Task: estimate the r²SCAN result for substitutional carbon (C_O) with additional hydrogen near the a-Al₂O₃/a-In₃GaZn₂O₈ heterointerface (0.3 Å into the amorphous Al2O3 from interface 1) (remark: one site in one model; shallow levels aren't counted; the passivant doesn't stay bonded at the defect; includes a wider rearrangement of the stack).
Answer: stable charge across the gap of amorphous In3GaZn2O8 7 e